Q: What does r²SCAN+U give for Ag2GaCrO4 (No. 164)?
A: The shear modulus is 48.2 GPa, the Young's modulus is 132 GPa, the Poisson coefficient is 0.36, the ρ is 6.96 g/cm3, the B is 156 GPa and the universal elastic anisotropy index is 6.5.

Q: What does r2SCAN give for Tl3Ga9O2S13 (No. 174)?
A: The principal component of the electric field gradient at the oxygen site is -10.5 ×10²¹ V/m², the ηQ(O) is 0.00, the abs(CQ) for O is 6.48 MHz and the highest O NQR frequency is 1.94 MHz.